Computed values

Q: What does PBEsol give for the (010) face of Al3Ga2P4As (#44) (3.9 Å thick)?
A: The E_surf is 0.73 J/m^2.

Task: estimate the LDA+U result for the (010) face of NiScLaS3 (#11) (9.3 Å thick) (remark: doubtful: it includes the strain energy of another functional's geometry).
Answer: E_surf 1.20 J/m^2

Task: estimate the r²SCAN+SOC result for the (110) face of InZnSr4 (#123) (11.2 Å thick) (remark: doubtful: it includes the strain energy of another functional's geometry).
Answer: E_surf 0.47 J/m^2

Task: estimate the PBEsol result for the (010) face of MnCoY2O6 (#14) (5.6 Å thick).
Answer: E_surf 1.32 J/m^2

Q: What does HSEsol give for the (110) face of Al3ZnY4 (#123) (10.0 Å thick) (remark: doubtful: it includes the strain energy of another functional's geometry)?
A: The E_surf is 1.24 J/m^2.

Task: estimate the r²SCAN+SOC result for the (11-20) face of AuAgCa2As2 (#187) (6.6 Å thick) (remark: doubtful: it includes the strain energy of another functional's geometry).
Answer: E_surf 0.93 J/m^2

Task: estimate the PBEsol result for the (100) surface of V5Si (Cmmm) (8.1 Å film).
Answer: E_surf 2.66 J/m^2

Task: estimate the r²SCAN result for the (010) face of InCd2CuSe4 (#8) (8.4 Å thick).
Answer: E_surf 0.33 J/m^2

Q: What does r²SCAN give for the (010) face of LiO3 (#44) (9.9 Å thick)?
A: The E_surf is 0.55 J/m^2.

Task: estimate the mBEEF result for the (100) surface of BaMnPF (P4/nmm) (7.9 Å film) (remark: doubtful: it includes the strain energy of another functional's geometry).
Answer: E_surf 0.74 J/m^2

Q: What does HSE06 give for the (100) face of GaIr2LaGe (#129) (10.5 Å thick) (remark: doubtful: it includes the strain energy of another functional's geometry)?
A: The E_surf is 1.44 J/m^2.

Q: What does TM give for the (11-20) surface of ZrNb3Al2C2 (P3m1) (7.8 Å film) (remark: doubtful: it includes the strain energy of another functional's geometry)?
A: The E_surf is 2.79 J/m^2.

Task: estimate the HSE06 result for the (10-10) face of Zn3Ir2Ti3 (#189) (6.0 Å thick) (remark: doubtful: it includes the strain energy of another functional's geometry).
Answer: E_surf 2.40 J/m^2

Task: estimate the r²SCAN+D3(BJ) result for the (11-20) face of hexagonal delafossite CuYO2 (5.3 Å thick) (remark: doubtful: it includes the strain energy of another functional's geometry).
Answer: E_surf 1.35 J/m^2

Q: What does HSE06 give for the (0001) face of ZrMgO3 (#148) (9.4 Å thick)?
A: The E_surf is 1.18 J/m^2.

Q: What does PBEsol+D3 give for the (110) surface of Cs5AgBr4 (I4/mmm) (3.6 Å film) (remark: doubtful: it includes the strain energy of another functional's geometry)?
A: The E_surf is 0.21 J/m^2.

Q: What does r²SCAN give for the (110) surface of Hf4CN (I41md) (5.3 Å film)?
A: The E_surf is 2.59 J/m^2.

Task: estimate the rev-vdW-DF2 result for the (010) face of Si2GeN4 (#11) (7.4 Å thick) (remark: doubtful: it includes the strain energy of another functional's geometry).
Answer: E_surf 2.69 J/m^2

Q: What does vdW-DF-cx give for the (001) face of AgScSe2 (#19) (6.5 Å thick) (remark: doubtful: it includes the strain energy of another functional's geometry)?
A: The E_surf is 0.63 J/m^2.

Task: estimate the r²SCAN result for the (001) face of CdK2GeSe4 (#121) (6.8 Å thick).
Answer: E_surf 0.70 J/m^2

Task: estimate the r²SCAN+SOC result for the (0001) face of AlPdMg2 (#194) (12.9 Å thick) (remark: doubtful: it includes the strain energy of another functional's geometry).
Answer: E_surf 0.84 J/m^2

Task: estimate the LDA result for the (110) face of FeMoTa2 (#225) (8.8 Å thick) (remark: doubtful: it includes the strain energy of another functional's geometry).
Answer: E_surf 3.06 J/m^2

Task: estimate the HSE06 result for the (010) surface of ScAlTa2O8 (Cmmm) (10.1 Å film).
Answer: E_surf 0.50 J/m^2

Task: estimate the r²SCAN result for the (11-20) face of AlB2-type Ga2Ba (13.1 Å thick).
Answer: E_surf 0.88 J/m^2

Q: What does r²SCAN give for the (11-20) surface of InAl3PAs3 (P3m1) (10.1 Å film)?
A: The E_surf is 0.67 J/m^2.

Task: estimate the r²SCAN+rVV10 result for the (111) face of Mg6Si2N (#225) (14.6 Å thick) (remark: doubtful: it includes the strain energy of another functional's geometry).
Answer: E_surf 0.90 J/m^2

Q: What does SevenNet-l3i5 (machine-learned potential) give for the (100) face of Pb2SeTe (#31) (4.5 Å thick)?
A: The E_surf is 0.14 J/m^2.

Task: estimate the PET-MAD-S 1.6 (machine-learned potential) result for the (010) face of ZnCu2SiS3Se (#8) (11.1 Å thick).
Answer: E_surf 0.60 J/m^2

Task: estimate the PET-OMat-S (machine-learned potential) result for the (10-11) face of Pt2B (#194) (9.8 Å thick).
Answer: E_surf 0.98 J/m^2

Task: estimate the PET-OMAD-S (machine-learned potential) result for the (010) face of SnGaAg2Sr (#44) (9.0 Å thick).
Answer: E_surf 0.78 J/m^2

Q: What does HSE06 give for the (100) surface of Ni2HfGe2 (I4/mmm) (5.7 Å film) (remark: doubtful: it includes the strain energy of another functional's geometry)?
A: The E_surf is 2.01 J/m^2.

Task: estimate the PBEsol result for the (110) face of Ni4Pd4Rh (#139) (16.8 Å thick).
Answer: E_surf 1.93 J/m^2